Simulation summary

H-terminated Si<sub>0.25</sub>Ge<sub>0.75</sub>(001)-(2×1) apart from the reaction site, pseudomorphically strained to Si (−3.0%), reaction Si2H6(g) → SiH3* + SiH3* (dissociative adsorption) at the two atoms of one dimer (bare Si and bare Si), 2.36 nm² surface cell / transition-state theory on HSE06-D3(BJ)//r²SCAN+rVV10 with a ωB97M-V cluster correction (remark: r2SCAN+rVV10 missed its lab check on barriers; one random arrangement of the alloy) / log10 of the rate of crossing the barrier in s⁻¹ (from the gas at 1 Torr, per free site, 300 °C) 2.3 / log10 of the rate of crossing the barrier in s⁻¹ (from the gas at 1 Torr, per free site, 400 °C) 2.2 / log10 of the rate of crossing the barrier in s⁻¹ (from the gas at 1 Torr, per free site, 500 °C) 2.1 / log10 of the rate constant of crossing the barrier in s⁻¹ (from the adsorbed state, 300 °C) 8.0 / log10 of the rate constant of crossing the barrier in s⁻¹ (from the adsorbed state, 400 °C) 8.6 / log10 of the rate constant of crossing the barrier in s⁻¹ (from the adsorbed state, 500 °C) 9.0